Computed values

free-standing rutile (P42/mnm) TiO$_{2}$(001) slab with 10 cation layers, 2×2 cell, with 12 H2O taken up on each face per 84 Å² cell / r²SCAN+rVV10 (remark: not checked against measurements; some molecules are loosely bound and turn easily; sensitive to the arrangement of H) / mean nearest-neighbor cation–anion distance in cation layer 7 from the face with higher E$_{vac}$ 1.953 angstrom / mean nearest-neighbor cation–anion distance in cation layer 8 from the face with higher E$_{vac}$ 1.951 angstrom / mean nearest-neighbor cation–anion distance in cation layer 9 from the face with higher E$_{vac}$ 1.947 angstrom / mean nearest-neighbor cation–anion distance in cation layer 10 from the face with higher E$_{vac}$ 1.936 angstrom
Si-doped rutile TiO$_{2}$ (1 Si replacing Ti in 8 formula units), (110) film at 0% biaxial strain, space group C2/m, the ideal rutile cell's axes a ≤ b / LDA (remark: the same calculation in r2SCAN+rVV10 missed its lab check; for one orientation of the dopants; r2SCAN+rVV10 missed a lab check of how strain shifts anatase's soft mode; undoped rutile TiO2 comes out much too soft) / soft-mode frequency along the a axis 160 cm^-1 / b-axis soft-mode frequency 160 cm^-1 / soft-mode frequency ω$_{s}$ in the c direction 124 cm^-1 / Δε$_{soft}$/ε$_{ion}$ along a 0.29 / soft-mode fraction of the ionic dielectric constant along b 0.29 / soft-mode fraction of the ionic dielectric constant along c 0.40
vacancy-compensated Ca-doped Pca2₁ ZrO$_{2}$, Ca on 9.38% of cation sites and vacancies on 4.69% of O sites, stress-free, one quasi-random Zr29Ca3O61 cell, uniform polarization reversal with oxygen crossing the cation planes, through Pbcm / PBEsol (remark: not checked against measurements; the polar phase is strongly distorted; includes an atom's hop to another site) / ferroelectric switching barrier 172.2 meV per formula unit / total energy change on polarization reversal with the dopant configuration frozen 9.5 meV per formula unit / half the switched polarization along c 72.0 μC/cm2
magnesium aluminate spinel in No. 227, iron incorporated on the magnesium sublattice / DD-RSH-CAM (remark: less sure for a partly filled d or f shell; the carriers may be the host's own; a charge may not be stable; the host's gap may be too wide; this method missed its lab check) / E(2+/4+) - E$_{VBM}$ 0.51 eV / E$_{CBM}$ - E(2+/4+) 8.73 eV / E(+/2+) - E$_{VBM}$ 0.74 eV / E$_{CBM}$ - E(+/2+) 8.50 eV
Ruddlesden-Popper Ba2TiO4, (001) film at +2% biaxial strain, space group Cmcm, the ideal Ruddlesden-Popper cell's axes a ≤ b / PBEsol on r²SCAN+rVV10 geometries (remark: this method missed its lab check) / aa component of the electronic dielectric tensor 4.95 / b-axis optical permittivity 4.95 / electronic (ion-clamped) permittivity along c 4.97
threefold-coordinated Si atom (O_3≡Si•) near the interface of SiO$_{2}$ on Si(001) (model 2), 2.6 Å into the amorphous SiO2 from interface 1, total charge 0, reaction: Si• + H2 → Si-H + H / LC-ωPBE (remark: one path at one site in one model; the same calculation in HSE06 missed its lab check) / ΔE$_{TS}$ vs. DB⁰ + H$_{2}$(g) 0.76 eV / reaction energy referenced to isolated reactants, with the products fully separated 0.23 eV
SiO2 on Si0.75Ge0.25(110) strained to Si, O atom (bonded to 2 Si at 1.60 to 1.61 Å with an angle of 166°; 2.5 Å from the defect's centre; 0.4 Å into the amorphous SiO2 from the interface) at interstitial O (charge 0; 0.3 Å into the Si0.75Ge0.25 from the interface) in a stack / r²SCAN ΔSCF on HSE06 geometries (remark: atoms' shifts narrowly missed their lab check; one small model of the interface) / O 1s core-level shift relative to the same atom in the defect-free structure 0.18 eV
amorphous phase of In-Ga-Zn-O with 1:1:4 cation stoichiometry, In atom (bonded to 5 O; 3.75 Å from the defect) at an O vacancy holding one H (charge +1; as H on metal; the missing O was bonded to 4 Zn; nearest metals Zn at 2.1 Å, Zn at 2.3 Å, Zn at 2.4 Å, Zn at 2.6 Å and Zn at 3.3 Å) / r2SCAN (remark: such values missed their lab check, which had only other elements; a learned potential made the glass; includes a lasting rearrangement of the glass) / C_Q (e²qQ/h) of ¹¹⁵In -213 MHz / electric field gradient asymmetry parameter 0.79
an extra Rh atom in amorphous Si3N4, charge 0, mean over cells' lowest sites / r²SCAN+rVV10 on r²SCAN geometries (remark: not checked against measurements; a learned potential made the glass; the guest binds to a flaw of the glass in some cells) / solution energy relative to bulk Rh 1.50 eV / dissolution energy with respect to a free Rh atom -4.29 eV
pristine surface of amorphous InGaZnO$_{4}$, O atom (in OH; bonded to H, and to Ga and In of the surface) of reacted H2O (split into OH (on Ga and In) and H (on O)), coverage 0.86 per nm² / r²SCAN on r²SCAN+rVV10 geometries (remark: one small patch, and a learned potential made the glass; other products may be lower) / ground-state Bader charge of O -1.27 e / Bader charge on O in the core-hole state, including the charge of the hole -0.79 e / core-hole-induced increase in the adsorbate's Bader electron count (overestimates CT) 0.36
amorphous Al$_{2}$O$_{3}$ film surface carrying 7.2 fluorine atoms per nm², reaction Al* + 3 F* + 3 Sn(acac)2(g) → Al vacancy + Al(acac)3(g) + 3 SnF(acac)(g) at a top Al atom (originally bonded to 2 O and 2 F), 1.11 nm² cell / rev-vdW-DF2//r²SCAN+rVV10 (remark: r2SCAN+rVV10 missed its lab check on which materials etch; one patch of a glass that a learned potential made; the surface is metastable, as it has a lower form) / overall reaction energy per removed atom 1.07 eV
gas-phase dissociative ionization e⁻ + SnMe2(OMe) → SnMe(OMe) + CH3⁺ + 2 e⁻ / CCSD(T)//ωB97X-D3(BJ) (remark: not checked against measurements) / thermochemical onset at 0 K 11.01 eV
amorphous phase of In-Ga-Zn-O with 2:1:1 cation stoichiometry, O atom (bonded to 1 In, 1 Ga and 1 Zn; 3.86 Å from the defect) at an O vacancy (charge 0; the missing O was bonded to 4 In; nearest metals In at 1.9 Å, In at 2.2 Å, In at 2.6 Å, In at 2.7 Å and Zn at 3.2 Å) / r2SCAN (remark: not checked against measurements; a learned potential made the glass; with the core hole its sign may differ) / initial-state ΔBE(O 1s) vs. the O mean in the defect-free film -0.52 eV / defect-induced initial-state shift in the O 1s binding energy of the same atom -0.40 eV
amorphous HfO$_{2}$ film surface carrying 6.7 fluorine atoms per nm², reaction Hf* + 4 F* + SiH4(g) → Hf vacancy + HfHF3(g) + SiH3F(g) at a top Hf atom (originally bonded to 5 F and 1 O), 1.19 nm² cell / rev-vdW-DF2//r²SCAN+rVV10 (remark: r2SCAN+rVV10 missed its lab check on which materials etch; one patch of a glass that a learned potential made; the surface is metastable, as it has a lower form) / overall reaction energy per removed atom 4.39 eV
porous organosilicate glass (SiCOH) with two methyl groups to three Si (modelled as Si27C18O45H54), one CH4 molecule, at one cell's bottleneck, centred 2.79 Å from the nearest atom of the undisturbed glass, closest contact H to H 2.40 Å / PBE0-D3(BJ) on r²SCAN+rVV10 geometries (remark: not checked against measurements; the glass is a bond-switching model; what the saddle joins is unconfirmed; one of the path's saddles is unconfirmed, so the barrier may be too low; a lower path may be missing; the top is approximate, as no saddle converged) / activation energy for permeation, from the gas phase to the top of the easiest path through the glass -0.15 eV / migration barrier from the lowest-energy site to the highest saddle point on the most favorable path through the glass 0.14 eV
amorphous gallium-zinc oxide (1:5 Ga:Zn), O atom (bonded to 2 Ga and 1 Zn; 2.94 Å from the defect) at an O vacancy (charge +2; the missing O was bonded to 1 Ga and 2 Zn; nearest metals Zn at 2.0 Å, Ga at 2.0 Å, Zn at 2.5 Å, Zn at 3.2 Å and Ga at 3.2 Å) / LAK on r²SCAN geometries (remark: such values missed their lab check; a learned potential made the glass) / NQCC C_Q for ¹⁷O 4.83 MHz
α-cristobalite SiO$_{2}$(101) surface with 4.9 single silanol groups per nm², band of the Si-O stretch of OH bonded to Si (mixed with the motion of the slab's own bonds; bend of OH bonded to Si; the highest in wavenumber of 3 such; one mode per cell) at the reacting site after the step O-H* + Si(nPr)(OMe)3 → O-Si(nPr)(OMe)2* + MeOH, 1.6 nm² cell / rev-vdW-DF2 (remark: not checked against measurements; the product may have lower forms) / infrared intensity per cell for polarization perpendicular to the surface 5.4 km/mol
wurtzite GaN with Zn on 8.33% of the cation sites and Si on 8.33% of the cation sites, stress-free, one quasi-random Ga40Zn4Si4N48 cell / r²SCAN+rVV10 (remark: not checked against measurements) / unit-cell parameter a 3.162 angstrom / cell length c 5.157 angstrom
one Sb atom on free-standing pristine monolayer 1T-PtSe2 / rev-vdW-DF2 on r²SCAN+rVV10 geometries (remark: the same calculation in r2SCAN+rVV10 missed its lab check; may not be converged; a lower state that displaces an atom of the sheet isn't counted) / depth of the deepest binding site below the free-atom energy (positive if bound) 1.26 eV
perovskite CaZrO3, (111) film at +2% biaxial strain, space group P21/c, pseudocubic axes a ≤ b ≤ c, single domain at 0 K and fixed strain / LDA (remark: not checked against measurements) / effective dielectric constant perpendicular to the film plane over a ±1 MV/cm field range 42.0 / out-of-plane polarization change ΔP$_{⊥}$ under an applied field of 1 MV/cm 3.63 μC/cm2 / out-of-plane energy storage density at 1 MV/cm 1.81 J/cm³
Si4O5N2 on Si(001), Si dangling bond (backed by three Si, a centre of the Pb family) near the interface, 0.9 Å into the Si from interface 1, total charge -1, reaction: Si-H + H in a bond of the channel → bare Si + H2 / HSE06 (remark: one path at one site in one model; the bonds that change differ from those named; this method missed its lab check) / forward reaction barrier 0.73 eV / reverse barrier 0.28 eV / total-energy change from initial to final state 0.45 eV
gaseous Zn(CH2Ph)Cl, name: (benzyl)chlorozinc / ωB97M-V//ωB97X-D3(BJ) / weight of Zn-centered 4s orbitals in the relaxed anion's excess-electron orbital 47 % / weight of C-centered 2p orbitals in the relaxed anion's excess-electron orbital 19 % / weight of Cl-centered 3p orbitals in the relaxed anion's excess-electron orbital 7 % / contribution from outside the free atoms' occupied shells to the extra electron's orbital in the optimised anion 22 % / r$_{rms}$ of the extra electron's orbital in the relaxed anion 2.4 angstrom
isolated slab with 7 metal-atom layers built from bulk ferroelectric Pca21 Hf$_{0.5}$Zr$_{0.5}$O$_{2}$ in the (011) orientation, polar axis c, Hf and Zr in alternate planes, bare / r²SCAN+rVV10 (remark: the same calculation in HSE06 missed its lab check; it may have no barrier to the lower form; only metastable; the k-mesh can miss a band edge) / bulk-referenced ionization potential of the positively polarized surface 5.47 eV / ionisation energy from the bulk band edge (polarisation's negative face) 7.29 eV
gas-phase dissociative ionization e⁻ + AlH(nPr) → Al(nPr)⁺ + H + 2 e⁻ / PBE0-D3(BJ)//ωB97X-D3(BJ) (remark: not checked against measurements) / thermochemical onset at 0 K 9.23 eV
H loss from Si$_{2}$H$_{6}$* to form SiH$_{3}$SiH$_{2}$* and H* on the Si-terminated (111) facet of C54-type TiSi$_{2}$ already bearing 10.3 Cl adatoms per nm², 1.36 nm² cell / r²SCAN+rVV10//rev-vdW-DF2 (remark: the same calculation in rev-vdW-DF2 missed its lab check on clean surfaces' barriers; the surface itself rearranges; the layer rearranges into a lower form than its reference; an adsorbed state may be short-lived; it may split as it lands; the layer has a lower arrangement that the search missed; the barrier may be too high, as the path starts above the reactants' lowest state; counts from the reactant's rearranged layer; the top may be too high, as its layer is in a higher form than the reactant's; may include a further rebuilding of the surface) / intrinsic activation energy of the surface step, from the adsorbed reactant 1.64 eV
H$_{3}$PO$_{4}$-mediated Si–N bond scission in aqueous solution at a SiH-NH vertex of the Si$_{4}$(NH)$_{6}$ cage (silicon nitride cluster model, H on the other vertices), 3 further explicit waters, etchant at 1 mol/L, direct path with no adduct / ωB97M-V/SMD//B3LYP-D4 (remark: this method missed its lab check; ωB97M-V's Si-N barriers are far below those from measured etch rates) / gas-phase electronic term ΔE‡_gas of the Gibbs energy of activation at 25 °C -7.0 kJ/mol / continuum solvation term of the activation Gibbs energy ΔG‡ at 25 °C 19.4 kJ/mol / zero-point energy contribution to the Gibbs free energy of activation at 25 °C -3.8 kJ/mol / ΔH$_{therm}$ contribution to ΔG‡(25 °C) -5.2 kJ/mol / activation entropy term −TΔS‡ at 25 °C 12.2 kJ/mol
clean Ge$_{0.875}$Sn$_{0.125}$(001)-(2×1), coherently strained to the Ge lattice constant (−1.9%), reaction Si2H6(g) → Si2H5* + H* (dissociative adsorption) at the two atoms of one dimer (bare Ge and bare Ge), 2.56 nm² cell / transition-state theory on RPBE//r²SCAN+rVV10 (remark: r2SCAN+rVV10 missed its lab check on barriers; one random arrangement of the alloy) / log rate (base 10, s⁻¹ per free site) with the gas at 1 Torr as the initial state, at 300 °C -5.5 / log rate (base 10, s⁻¹ per free site) with the gas at 1 Torr as the initial state, at 400 °C -4.4 / log rate (base 10, s⁻¹ per free site) with the gas at 1 Torr as the initial state, at 500 °C -3.6
gas-phase reaction GaMe3 + NH3 → GaMe2(NH2) + CH4 / PBE0-D3(BJ) / magnitude of the imaginary frequency at the transition state 1495 cm^-1 / length of the N-H bond being cleaved at the first-order saddle point 1.332 angstrom / length of the Ga-C bond being cleaved at the first-order saddle point 2.266 angstrom / C-H distance of the forming bond at the TS 1.415 angstrom / Ga-N distance of the forming bond at the TS 1.996 angstrom
otherwise clean Si(001)-2×1, band of the Si-Cl stretch of Cl bonded to Si (mixed with the motion of the slab's own bonds; one mode per cell) at the reacting site before the step Cl* + H* → HCl(g) (at neighbouring atoms of two dimers in one row (Si-Cl and Sn-H)), 2.4 nm² cell / rev-vdW-DF2 / ω$_{harm}$ 508 cm^-1
gas-phase dissociation SiMe(NEt2)⁺ → Si(NEt2) + CH3⁺ / ωB97M-V//ωB97X-D3(BJ) (remark: not checked against measurements) / 0 K dissociation energy 5.46 eV
TiN(111) with θ(O) = 1 at the next N sites and θ(H) = 1/3 on top of the O, reaction O-H* + MoO2Cl2 → O-MoO2Cl* + HCl, 0.93 nm² cell / optB88-vdW//r²SCAN+rVV10 (remark: r2SCAN+rVV10 missed its lab check on barriers; crowded by its periodic images; the adsorbed molecule is an ion; the path was followed in a higher electronic state) / ΔE‡ (from the adsorbed state) 0.75 eV
CH2C(NH2)NH2 adsorbed on Ni/Si-terminated NiSi(111) / detailed balance with unit sticking on optB88-vdW//rev-vdW-DF2 (remark: the same calculation in rev-vdW-DF2 missed its lab check on binding energies) / log10 k$_{des}$ (s⁻¹) at 200 °C -4.2 / log10 k$_{des}$ (s⁻¹) at 300 °C -0.3 / log10 k$_{des}$ (s⁻¹) at 400 °C 2.5